Computed values

[HSE06 hybrid DFT] wurtzite AlN (space group #186), Si incorporated on the Al sublattice paired with Zr incorporated on the Al sublattice, charge +1, spin 1/2, about C1 symmetry, nucleus: N with 3 Al at 1.86 to 1.88 Å and 1 Zr at 2.20 Å, 2.2 Å from the atom with the most spin: isotropic ¹⁴N hyperfine coupling a = -2.40 MHz, axial ¹⁴N hyperfine coupling b (A∥ = a + 2b) = 1.56 MHz, quadrupole coupling eQVzz/h of ¹⁴N = 0.46 MHz, field-gradient asymmetry η = 0.56, net spin on the atom (in its Voronoi cell) = 0.049 electrons, net s spin on the atom (in its PAW sphere) = -0.001 electrons